formula  method  remark  minimum thermal conductivity at 300 K (Cahill-Pohl model) [W/(m K)]  high-temperature limit of the Cahill-Pohl minimum thermal conductivity [W/(m K)]  vL [km s⁻¹]  vT [km s⁻¹]
amorphous Ta0.73Al0.27O2.23  r²SCAN+rVV10  a learned potential made the glass  0.81  0.88  4.23  2.32
amorphous Sb19As15Se66  r²SCAN+rVV10  a learned potential made the glass; its conductivities tend to be high  0.27  0.27  2.27  1.20
amorphous Sb16Te84  r²SCAN+rVV10  a learned potential made the glass; its conductivities tend to be high  0.23  0.24  2.24  1.19
amorphous Al0.6B0.4O1.5  r²SCAN+rVV10  a learned potential made the glass  1.3  1.7  6.98  3.93
amorphous Sb53Te47  r²SCAN+rVV10  a learned potential made the glass; its conductivities tend to be high  0.24  0.24  2.24  1.23
amorphous Ta0.71Al0.18Ba0.11O2.15  r²SCAN+rVV10  a learned potential made the glass  0.76  0.81  4.08  2.24
glassy AlMgBTiOx (Al:Mg:B:Ti = 61:17:14:8)  r²SCAN+rVV10  a learned potential made the glass  1.4  1.8  7.41  4.03
amorphous silicon calcium zirconium oxynitride (Ca/(Si+Ca+Zr) = 0.23, Zr/(Si+Ca+Zr) = 0.13, N/(N+O) = 0.44)  r²SCAN+rVV10  a learned potential made the glass  1.2  1.5  6.99  3.82